Within ωB97X-D3(BJ), the gas-phase oxidative addition WCp2 + HBr → WHCp2Br is found to have a Br–H distance in the product (broken bond) of 2.84 Å, a Mayer bond order (MBO) of the cleaved Br–H bond in the product of 0.00, a r(W–Br) for the bond formed in the product of 2.60 Å, a Mayer bond order of the new W-Br bond in the product of 0.78, a r(W–H) for the bond formed in the product of 1.69 Å and a Mayer bond order of the new W-H bond in the product of 0.88.